compound, space group, method, result
orthorhombic TaRuNiO6, "Cmmm, orthorhombic", r2SCAN+U, mass per unit volume 7.37 g cm⁻³; E_hull (compound itself excluded from the hull) 20 meV/atom
cubic Zn2PtRh, "Fm-3m, cubic", DFT (r2SCAN), mass per unit volume 13.06 g cm⁻³; E_hull (compound itself excluded from the hull) -20 meV/atom; cohesive energy 4.10 eV atom⁻¹; density of states at the Fermi level 0.30 per eV per atom
tetragonal ReAlO4, "I4_1md, tetragonal", DFT (r2SCAN), mass per unit volume 7.72 g cm⁻³; E_hull (compound itself excluded from the hull) 69 meV/atom; cohesive energy 6.06 eV atom⁻¹
Ru3P4, C2/m, r2SCAN+rVV10, mass per unit volume 7.27 g cm⁻³; E_hull (compound itself excluded from the hull) 41 meV/atom; cohesive energy 5.52 eV atom⁻¹; density of states at the Fermi level 0.19 per eV per atom
HfNbNi2, P4/mmm, DFT (r2SCAN), mass per unit volume 10.68 g cm⁻³; E_hull (compound itself excluded from the hull) 198 meV/atom; cohesive energy 5.70 eV atom⁻¹; density of states at the Fermi level 0.85 per eV per atom
BaBe4O5, C2, DFT (r2SCAN), mass per unit volume 4.18 g cm⁻³; E_hull (compound itself excluded from the hull) 33 meV/atom; cohesive energy 6.07 eV atom⁻¹
rhombohedral La2Sr2O5, "R-3m, rhombohedral", DFT (r2SCAN), mass per unit volume 5.77 g cm⁻³; E_hull (compound itself excluded from the hull) 29 meV/atom; cohesive energy 6.19 eV atom⁻¹
trigonal PdV3Sb3, "P3, trigonal", r2SCAN+rVV10, mass per unit volume 7.62 g cm⁻³; E_hull (compound itself excluded from the hull) 89 meV/atom; cohesive energy 4.19 eV atom⁻¹; density of states at the Fermi level 0.51 per eV per atom
tetragonal BeFe4V2Si, "P4/mmm, tetragonal", DFT (PBEsol), mass per unit volume 7.29 g cm⁻³; E_hull (compound itself excluded from the hull) -76 meV/atom; density of states at the Fermi level 0.08 per eV per atom
trigonal In3O4, "P-3, trigonal", DFT (r2SCAN), mass per unit volume 7.19 g cm⁻³; E_hull (compound itself excluded from the hull) 58 meV/atom; cohesive energy 4.36 eV atom⁻¹; density of states at the Fermi level 0.06 per eV per atom
monoclinic Bi2AgTe4, "C2/m, monoclinic", r2SCAN+rVV10, mass per unit volume 7.78 g cm⁻³; E_hull (compound itself excluded from the hull) 17 meV/atom; cohesive energy 2.80 eV atom⁻¹; density of states at the Fermi level 0.32 per eV per atom
triclinic HfC2O5, "P1, triclinic", r2SCAN+rVV10, mass per unit volume 4.71 g cm⁻³; E_hull (compound itself excluded from the hull) 100 meV/atom; cohesive energy 6.67 eV atom⁻¹